Simulation summary

crystal  space group  case  theory  remark  result
orthorhombic Mo1 S8 W3  Pmm2  (010) biaxial strain, ε = -1.5%  PET-OMat-S+D3(BJ) (machine-learned potential)  -  energy relative to the unstrained cell 6.711 meV/atom; mean in-plane stress, positive in tension -4.179 GPa
Cl1 N1 Zr1  -  two-dimensional structure, in-plane uniaxial ε = -1.5%, ⊥ shortest lattice translation  SevenNet-0 (machine-learned potential)  -  energy relative to the unstrained cell 1.286 meV/atom; uniaxial stress, positive in tension -1.414 N/m
tetragonal Ba3 O9 Ti2 Zr1  P4/mmm  (100) plane strained biaxially by +3%, remaining dimensions unchanged  SevenNet-0 (machine-learned potential)  -  energy relative to the unstrained cell 26.82 meV/atom; mean in-plane stress, positive in tension 9.517 GPa
trigonal O9 Sr3 Ti2 Zr1  P3̄m1  -1.5% strain applied along the [0001] axis  SevenNet-0 (machine-learned potential)  -  energy relative to the unstrained cell 2.025 meV/atom; uniaxial stress, positive in tension -3.264 GPa
monoclinic Hf1 O8 Ti1 Zr2  Pm  (001) biaxial strain, ε = -3%  PBEsol  -  energy relative to the unstrained cell 5.171 meV/atom; mean in-plane stress, positive in tension -1.148 GPa
orthorhombic K1 O6 Sc1 Sn2  Pmm2  (010) plane strained biaxially by +1.5%, remaining dimensions unchanged  PET-OMat-S (machine-learned potential)  -  energy relative to the unstrained cell 4.383 meV/atom; mean in-plane stress, positive in tension 3.197 GPa
tetragonal O6 Sn1 Sr2 Ti1  I4/m  +1.6% strain along the [001] axis, no transverse cell relaxation  rigid-ion Morse (force field)  doubtful  energy relative to the unstrained cell 2.544 meV/atom; uniaxial stress, positive in tension 3.872 GPa
tetragonal Bi2 O6 Zn1  P4₂/mnm  (001) biaxial strain, ε = +1%  PET-OMat-S (machine-learned potential)  -  energy relative to the unstrained cell 1.404 meV/atom; mean in-plane stress, positive in tension 1.652 GPa
monoclinic Mo2 O8 Zr1  C2/c  (010) biaxial strain, ε = +3%  PET-OMat-S (machine-learned potential)  -  energy relative to the unstrained cell 10.96 meV/atom; mean in-plane stress, positive in tension 4.495 GPa
orthorhombic Fe2 Ni2 Pd3 Pt1  Amm2  +2.4% strain applied along the [010] axis  EAM (force field)  -  energy relative to the unstrained cell 2.103 meV/atom; uniaxial stress, positive in tension 2.228 GPa
monoclinic O9 Pb3 Ti1 Zr2  Pm  (001) biaxial strain, ε = +1%  PBEsol  -  energy relative to the unstrained cell 1.286 meV/atom; mean in-plane stress, positive in tension 1.612 GPa
HfZrO4  P21  +3% biaxial strain in the (010) plane, other dimensions held  PBEsol  -  energy relative to the unstrained cell 28.44 meV/atom; mean in-plane stress, positive in tension 12.39 GPa
WMoIrAg  Pmm2  -1.6% uniaxial strain along [100]  LDA  doubtful  energy relative to the unstrained cell 5.553 meV/atom
In2Al3As5  R3m  +3% biaxial strain in the (0001) plane, other dimensions held  GFN1-xTB (tight binding)  -  energy relative to the unstrained cell 16.26 meV/atom; mean in-plane stress, positive in tension 3.437 GPa
LaSbTe  P4/nmm  +1.6% biaxial strain in the (110) plane  PET-OMat-S (machine-learned potential)  -  energy relative to the unstrained cell 5.422 meV/atom; mean in-plane stress, positive in tension 1.666 GPa
cubic Rh1 Sn1  P2₁3  +0.5% strain applied along the [110] axis  PBEsol  -  energy relative to the unstrained cell 0.184 meV/atom; uniaxial stress, positive in tension 0.649 GPa
27R-SiC  -  (0001) plane strained biaxially by +2.4%, remaining dimensions unchanged  EDIP (force field)  -  energy relative to the unstrained cell 20.82 meV/atom; mean in-plane stress, positive in tension 13.02 GPa
2H-ZnS  -  (0001) biaxial strain, ε = -2%  Stillinger-Weber (force field)  -  energy relative to the unstrained cell 6.674 meV/atom; mean in-plane stress, positive in tension -3.105 GPa
monoclinic Ag2 Au3 Bi3 In2  C2/m  shear strain of +4.5% between the [100] and [010] directions  PET-OMat-S (machine-learned potential)  -  energy relative to the unstrained cell 1.388 meV/atom; shear stress 0.337 GPa
alpha-Ga₄GeO₈  -  (010) biaxial strain, ε = +2%  GFN1-xTB (tight binding)  -  energy relative to the unstrained cell 4.688 meV/atom; mean in-plane stress, positive in tension 3.080 GPa
Bi4S3Te3  R3m  +1% biaxial strain in the (0001) plane  PBE+D3(BJ)  -  energy relative to the unstrained cell 1.410 meV/atom; mean in-plane stress, positive in tension 0.779 GPa
monoclinic Al4 As2 N1 P1  Cm  (001) biaxial strain, ε = -1.5%  r²SCAN  -  energy relative to the unstrained cell 4.476 meV/atom; mean in-plane stress, positive in tension -2.561 GPa
rhombohedral Ga1 O3 Sc1  R32  (0001) biaxial strain, ε = +1.2%  PBE  -  energy relative to the unstrained cell 3.539 meV/atom; mean in-plane stress, positive in tension 4.242 GPa
rhombohedral Ta3 V8 W1  R3m  (0001) biaxial strain, ε = +1.2%  PET-OMat-S (machine-learned potential)  -  energy relative to the unstrained cell 3.310 meV/atom; mean in-plane stress, positive in tension 2.906 GPa